Simulation summary

Q: What does r2SCAN+rVV10 give for initially bare amorphous InGaZnO4, after adsorbing 15.5 H per nm² (1.16 nm² cell) (remark: a rebuilt layer, which a real surface needn't reach; electrons probably enter the slab's conduction band, so it's sensitive to the cell and method; from a provisional projection; one patch of a glass that a learned potential made)?
A: The mean ICOHP of the intact back bonds to Ga, In, Zn before the modification (surface O bonded to 1 H of the added atoms) is -4.71 eV and the mean ICOHP of the intact back bonds to Ga, In, Zn after the modification (surface O bonded to 1 H of the added atoms) is -3.75 eV.